formula; symmetry; case; theory; remark; result; experiment
ordered Mg0.75Zn0.25O; Pmmm, #47; under biaxial strain of +2.4% in the (001) plane; DFT-LDA; -; calculated direct gap Eg,dir 3.287 eV; -
Ag2HgSiSe4; I-42m, #121; +4.5% [110]/[001] shear strain; r2SCAN meta-GGA; -; softest optical mode frequency at q = 0 (negative if unstable) 14.69 cm^-1; -
Ca2YS3; P-3m1, #164; -; DFT-LDA; -; cell volume per atom 20.9 Å3/atom; -
V3Al; P4/mmm, #123; -2.4% equibiaxial strain in (100), other strain components zero; DFT-LDA; -; "density of states N(E) averaged over approximately EF ± 0.2 eV 0.755 states/eV per atom; mean magnitude of the group velocity on the Fermi surface 2.741 10⁵ m/s"; -
ZnSnPAs; I212121, #24; -; r2SCAN meta-GGA; -; calculated band gap 0.75 eV; -
Cu4ZnSn; F-43m, #216; -; r2SCAN meta-GGA; -; calculated band gap 0.00 eV; -
Ba2IrO4; I4/mmm, #139; ε_[110] = -0.5%, uniaxial; DFT (PBEsol); -; "density of states N(E) averaged over approximately EF ± 0.2 eV 0.509 states/eV per atom; E_strain 0.187 meV atom⁻¹; uniaxial stress (+ tensile, − compressive) -0.828 GPa"; -
Zr2GeN; P63/mmc, #194; -; DFT (PBEsol); -; "density of states N(E) averaged over approximately EF ± 0.2 eV 0.404 states/eV per atom; VRH shear modulus G 84.54 GPa; polycrystalline Young's modulus (Hill) 217.3 GPa; stiffness matrix element C11 247.8 GPa; stiffness matrix element C12 104.8 GPa; stiffness matrix element C13 137.8 GPa"; -
MgYNi2Ga2; P-3m1, #164; -; DFT (PBEsol); -; bulk modulus B0 101 GPa; -
β-molybdenum monoboride; -; under biaxial strain of +1.6% in the (001) plane; r2SCAN meta-GGA; without LO-TO splitting; highest-frequency Γ mode without LO–TO splitting 713 cm^-1; -
VRuCo2; P4/mmm, #123; -; HSE06 hybrid DFT; -; cell volume per atom 11.3 Å3/atom; -
Ba4Se3SI4; C2; -; HSE06 hybrid DFT; -; calculated band gap 1.78 eV; -
Nb4Ni; Fmmm, #69; -; PET-OMat-S (machine-learned potential); -; cell volume per atom 16.8 Å3/atom; -
Ta5Ni2; I4/mmm, #139; -; HSE06 hybrid DFT; -; softest optical mode frequency at q = 0 (negative if unstable) 58.84 cm^-1; -
ordered Ba0.5Sr0.5PtGe3; Amm2, #38; ε_[001] = -1.5%, uniaxial; HSE06 hybrid DFT; -; softest optical mode frequency at q = 0 (negative if unstable) 83.83 cm^-1; -
LiAgTa2Se6; R3, #146; -; HISS; -; calculated band gap 1.42 eV; -
WMo2; P-1; -3% biaxial strain in the (010) plane; r2SCAN meta-GGA; without LO-TO splitting; highest-frequency Γ mode without LO–TO splitting 282 cm^-1; -
Hf2PtS3Se3; P3m1, #156; -; vdW-DF-C09; doubtful: it includes the strain energy of another functional's geometry; ΔEf -1.21 eV per atom; -
K3AlP2; Ibam, #72; under biaxial strain of +0.8% in the (001) plane; r2SCAN meta-GGA; doubtful; static εr 10.2; -
ordered Mg0.4Zn0.6O; I4/mmm, #139; -; B3PW91; -; calculated band gap 3.70 eV; Mg0.4Zn0.6O (alloy, wurtzite, P63mc): optical gap = 4.35 eV (film, 298 K, direct-gap plot, excitonic edge, barrier layer, optical transmittance)
TiNiGe; Pnma; -1.5% biaxial strain in the (001) plane; HISS; doubtful: the cell isn't fully relaxed; cell volume per atom 13.1 Å3/atom; -
PtPd2In3; P4/mmm, #123; -; DFT (PBEsol); -; calculated band gap 0.00 eV; -
TaNi6Sn; P4/mmm; -; MACE-MPA-0 (machine-learned potential); -; softest optical mode frequency at q = 0 (negative if unstable) 107.6 cm^-1; -
Mg4PdSn; I422, #97; -; DFT (PBEsol); -; ΔEf -0.30 eV per atom; -
BaAgIBr2; C2/m, #12; -; HISS; doubtful: it includes the strain energy of another functional's geometry; enthalpy of mixing ΔH_mix from the C2/m end members BaAgI3 and BaAgBr3 15.39 meV atom⁻¹; -
TlZnF3; Pm-3m, #221; -; r2SCAN meta-GGA; -; conduction-band effective mass 0.52 m_0; -
WIr7; Fm-3m, #225; -; r2SCAN meta-GGA; -; ΔEf -0.13 eV per atom; -
Nb3Au; Pm-3n; +1% biaxial strain in the (110) plane; HISS; -; softest optical mode frequency at q = 0 (negative if unstable) 70.76 cm^-1; -
TaV3CN3; P4mm, #99; -; PET-OMat-S (machine-learned potential); -; softest optical mode frequency at q = 0 (negative if unstable) -49.07 cm^-1; -
Co2CrSe4; P-42m, #111; -; r2SCAN+rVV10; "doubtful; without LO-TO splitting"; highest-frequency Γ mode without LO–TO splitting 391 cm^-1; -
MoNiGe; P-6m2, #187; -; HSE06 hybrid DFT; -; bulk modulus B0 229 GPa; -
Lu4O4H3F; Pm, #6; -; HSE06 hybrid DFT; -; cell volume per atom 12.0 Å3/atom; -